Calculated properties

Compound; Case; Functional; Remark; +4/+2 ionization level above the VBM of bixbyite In2O3 [eV]
V_O–N complex near the a-Al2O3/bixbyite In2O3(001) interface; 4.7 Å deep in bixbyite-phase In2O3, relative to interface 1; HISS; "one site in one model; the defect moves or rebonds away from this site; includes a wider rearrangement of the stack; the same calculation in HSE06 missed its lab check"; 2.00